Q: What does G0W0 from r²SCAN give for ordered Ba1.5Ca0.5PCl (Cm)?
A: The offset of the lowest direct bandgap above the fundamental bandgap in one-shot GW before excitonic corrections is 0.06 eV.

Q: What does G0W0 from r²SCAN give for Na3Nb3O6(BO3)2 (P31m)?
A: The offset of the lowest direct bandgap above the fundamental bandgap in one-shot GW before excitonic corrections is 0.19 eV.